Calculated properties

GGA-PBEsol predicts that substitutional S on the N site in orthorhombic Mo$_{2}$Hf$_{2}$CN [Cmmm] (1 in 4) has a lattice parameter along the a axis of 7.030 Å, a lattice constant b of 7.755 Å, a c of 3.143 Å, a mean distance between the dopant and its 6 nearest neighbours of 2.334 Å and an atomic volume change ΔΩ/Ω$_{0}$ of 3.858 %.